Computed values

hybrid DFT (HSE06) gives a (1 0 0) slab of ZrNiGe [Pnma] (9.8 Å thin film) a density of states within about 0.2 eV of the Fermi level of 0.360 states/eV per atom. r²SCAN+rVV10 predicts that Bi substituting for In in AgInTe2 [I-42d] (1 in 10) has a substitution energy of 1.31 eV. WC predicts that Ba₃PdO₄ [I4/mmm] has a volume of 17.8 Å³/atom. DFT (r2SCAN) gives the (101) surface of CaSc2Pt3 [P4/mmm] (12.4 Å film) a work function of 3.46 eV. hybrid DFT (HSE06) gives Sb_{As} in Rh₂Ni₂AsP [P4mm] (substitution level 1/4) a density of states within about 0.4 eV of the Fermi level of 0.116 states/eV per atom. DFT (r2SCAN) predicts that Cu_{Ru}× (site 2 of 2) in Ru₂IrCuAl₄ [P4/mmm] (32-atom supercell) has a density of states within about 0.4 eV of the Fermi level of 0.303 states/eV per atom. DFT (r2SCAN) predicts that a (10-10) slab of MgCu₃Ga₂ [P6₃/mmc] (3.6 Å thin film) has a surface energy of 1.32 J/m2. MACE-MPA-0 (machine-learned potential) gives V_{Mg}× in MgY₂HfO₆ [R3] (40-atom supercell, referenced to the pure elements) (remark: doubtful) a formation energy of 7.78 eV. DFT (r2SCAN) predicts that RhAuCu₂ [P4/mmm] has a density of states within about 0.4 eV of the Fermi level of 0.909 states/eV per atom. r²SCAN+SOC predicts that As_{Si} (next to 4 Mo, 1 Si and 4 Ti) in Ti₂Mo₃Si₄ [P2₁/c] (substitution level 1/16) (remark: doubtful: it includes the strain energy of another functional's geometry) has a substitution energy of 0.55 eV. hybrid DFT (HSE06) gives V_{N}× in Sc₃Al₃N₂O₆ [C2/m] (28-atom supercell) a computed widest gap near the Fermi level of 0.737 eV, a computed gap between filled and empty levels of 0.707 eV, a net spin moment of the cell of 1 μB and a largest spin moment on one atom of 0.192 μB. SevenNet-l3i5 (machine-learned potential) gives a (11-20) slab of SrCuO₆I [P312] (7.7 Å thin film) a surface energy of 0.80 J/m2. DFT (r2SCAN) gives V_{Ag}× (5-fold site) in Ba₂MgAg₃Sn₄ [P-4m2] (30-atom supercell) a mean outward shift of the defect site's first shell of neighbours of -0.106 Å and a largest shift of a host atom of 0.154 Å. LAK predicts that Ir₂Al₃ [P-3m1] has a density of states within about 0.4 eV of the Fermi level of 0.463 states/eV per atom. DFT (PBEsol) gives FeOsAl₄ [Pmc2₁] a density of states within about 0.4 eV of the Fermi level of 0.469 states/eV per atom, a spin polarisation near the Fermi level of 8.81 % and a largest spin moment on one atom of 0.205 μB. DFT (PBEsol) gives a neutral Co vacancy (next to 8 Co, 2 Fe and 2 Mn) in MnFe2Co8Ni [Cmm2] (36-atom cell, from the pure elements) (remark: doubtful) a formation energy of 2.87 eV.